Simulation summary

[r2SCAN] Ga for Si in plane 2 (site 3, with 2 Ti and 4 Si as neighbours) at a contact of amorphous Ti0.50Si0.50 on Si, sample 14: V_doped − V_undoped = 0.877 Å^3, residual energy (dopant removed) = 0.00045 eV, abs(ΔV) remaining after removal of the dopant = 0.21 Å^3
[r2SCAN] P for Ge in the film (site 3, with 1 Ti and 3 Si as neighbours) at a contact of amorphous Ti0.50(Si,Ge)0.50 on Si0.5Ge0.5, sample 7: V_doped − V_undoped = -5.46 Å^3, residual energy (dopant removed) = -9e-05 eV, abs(ΔV) remaining after removal of the dopant = 0.13 Å^3